DFT results

## EuTiO3 (space group Pm-3m)
r²SCAN+rVV10 results
density: 7.00 g/cm³
energy above competing phases: 16 meV/atom
cohesive energy: 6.70 eV/atom
states at Fermi level: 0.26 per eV per atom
experiment: density = 6.952 g/cm³ (perovskite type, X-ray cell volume)

## monoclinic YCu₂Te₃ (space group C2/m)
r²SCAN+rVV10 results
density: 6.18 g/cm³
energy above competing phases: 59 meV/atom
cohesive energy: 4.04 eV/atom
states at Fermi level: 0.42 per eV per atom